Computed values

| Crystal | Symmetry | System | Theory | Work function Φ [eV] |
|---|---|---|---|---|
| Y4AgIn | P4/mmm | (1 1 0) slab, 10.0 Å slab | GGA-PBEsol | 3.18 |
| MgYAu2 | P6_3/mmc | (10-10) slab, 12.0 Å slab | HSE | 3.57 |
| YPdNiIn | F-43m | (1 1 0) slab, 9.3 Å slab | GGA-PBEsol | 3.47 |
| Pd2SnP | Pnma | (0 0 1) slab, 13.6 Å slab | GGA-PBEsol | 4.65 |
| Ba3LaO4 | I4/mmm | (1 0 0) slab, 8.0 Å slab | GGA-PBEsol | 2.21 |
| SrCuO2 | - | (100)-oriented film, thickness ≈ 9 Å | HSE | 2.66 |
| TaGa2Al | - | (100) film, about 11 Å thick ({110} on the underlying tetragonal axes), with In for the outermost Al | GGA-PBEsol | 4.31 |
| La3Ni2N3P2 | I4/mmm | (1 0 0) slab, 5.7 Å slab | r2SCAN+rVV10 | 2.66 |